Computed values

oxygen at a Σ7 (321)[-111] symmetrical tilt grain boundary in face-centered cubic iridium (substituting for Ir, 1.21 solute atoms per nm²) was studied in r2SCAN + Landauer transport (remark: this method missed its lab check on pure metals' clean boundaries; may not be converged), where its ΔRA relative to the clean boundary equals 0.036 fΩ m², its RA equals 0.791 fΩ m², its average electron reflection coefficient equals 61.3 % and its area-normalised Landauer conductance, G/A equals 0.7751 ×10¹⁵ S/m².
inward diffusion of hydrogen at the Si-terminated (10-11) face of hexagonal MoSi2 (the most weakly bound atom of an adsorbed layer of 9.8 H atoms/nm² (7 per cell), with the others left on the surface, from its most stable site up to 2.15 Å deep to that 2.15 to 4.3 Å deep, no tunneling) was studied in rev-vdW-DF2 + harmonic transition-state theory (remark: not checked against measurements), where its base-10 logarithm of the rate constant in s⁻¹ at 200 °C equals 6.9, its base-10 logarithm of the rate constant in s⁻¹ at 300 °C equals 8.0 and its base-10 logarithm of the rate constant in s⁻¹ at 400 °C equals 8.8.
Within r²SCAN, an O atom (neighbours In at 2.19 Å (which has 6 O), In at 2.19 Å (6 O), In at 2.26 Å (6 O), In at 2.39 Å (6 O); 2.49 Å from the defect) at interstitial H (charge -1; as H on metal; nearest metals Zn at 1.6 Å, In at 1.9 Å, Zn at 2.1 Å, Zn at 2.6 Å and Zn at 3.2 Å) in amorphous ternary oxide containing indium and zinc in a mole ratio of 1 to 2 (remark: such values missed their lab check; a learned potential made the glass; usually not the lowest form at this charge) is found to have an oxygen-17 quadrupolar coupling C_Q of 2.72 MHz and a ηQ of 0.48.
Cr on Zn's site in wurtzite ZnO (P63mc) (charge +2, 2 unpaired electrons, no free-carrier scattering, 1e20 defects/cm³, 300 K, relaxation-time approximation) was studied in PBEsol (partly with r2SCAN force constants) + T-matrix and Boltzmann transport (remark: the same calculation in r2SCAN missed its lab check on dopants that give free carriers; the defect's scattering is probably a little low; leaves out scattering by the defect's spin or reorientation), where its 50% accumulation frequency of the lattice thermal conductivity equals 1.8 THz and its phonon MFP Λ at κ_cum/κL = 50% equals 150 nm.
A surface Al atom (bonded to 2 F and 3 O, and to C of the adsorbate; 0.8 Å below the adsorbate-free surface's top heavy atom) beside reacted CH2 (turned into CH2F (with F from the slab, on Al)) on fluorine-terminated alpha-Al2O3(0001) with 15.3 bridging fluorine atoms per square nanometer (coverage 0.73 per nm²) was studied in HSE06 ΔSCF on r2SCAN+rVV10 geometries (remark: its lab check passed, but had no case like this; other products may be lower), where its Al 2p3/2 CLS relative to the substrate component equals -0.13 eV.
A Pb_Ga center in ordered Ga0.75Al0.25P (P-43m, No. 215) (an ordered alloy) was studied in HSE06 (remark: spin-orbit coupling matters here, and is left out; this method missed its lab check), where its donor level (+1/0) above Ev equals 1.70 eV, its donor level (+1/0) below Ec equals 0.59 eV, its acceptor level (0/-1) above Ev equals 2.04 eV and its acceptor level (0/-1) below Ec equals 0.25 eV.
the reaction Ru(C2H5)Cp(CO)2* → Ru(C2H5)Cp(CO)* + CO* on Ru(10-15) precovered with 1.8 (Cp) per nm² (1.69 nm² cell) was studied in harmonic transition-state theory on rev-vdW-DF2 (remark: this method missed its lab check on clean surfaces' barriers; may be too fast, as any rise to the separated fragments isn't counted), where its log10 of the forward rate constant in s⁻¹ at 200 °C equals 12.4, its log10 of the forward rate constant in s⁻¹ at 300 °C equals 12.4, its log10 of the forward rate constant in s⁻¹ at 400 °C equals 12.5 and its log10(sr) at 300 °C, with sr the reactive sticking coefficient without blocking by the layer equals 0.0.
Iridium impurity atoms dissolved in Ta2N (ditantalum nitride) (P-31m, No. 162) (rich limits set by the pure elements or spontaneous vacancies, ignoring other compounds) was studied in RPBE on r2SCAN geometries (remark: the same calculation in r2SCAN missed its lab check), where its equilibrium activation energy for diffusion by the Ta vacancy mechanism, relative to its most stable site (Ta-rich limit) equals 4.90 eV and its equilibrium activation energy Q for diffusion via Ta vacancies in the N-rich limit, measured from its lowest-energy site equals 3.72 eV.